Task: estimate the DFT-PBEsol result for Cu(OH)F (P2_1/c, monoclinic).
Answer: strongest hopping in the frontier d bands 0.134 eV, spread of the frontier d orbitals' levels 0.00 eV, width of the frontier d band 0.97 eV and dimensions in which the strong hoppings join the ions 2

Task: estimate the DFT-PBEsol result for orthorhombic CuGeO3 (Pmma, orthorhombic).
Answer: strongest hopping in the frontier d bands 0.204 eV, spread of the frontier d orbitals' levels 0.00 eV, width of the frontier d band 1.16 eV and dimensions in which the strong hoppings join the ions 1

Task: estimate the DFT-r2SCAN result for TiCl3 (P-1, triclinic).
Answer: strongest hopping in the frontier d bands 0.253 eV, spread of the frontier d orbitals' levels 0.11 eV, width W of the frontier d bands 0.89 eV and dimensions in which the strong hoppings join the ions 2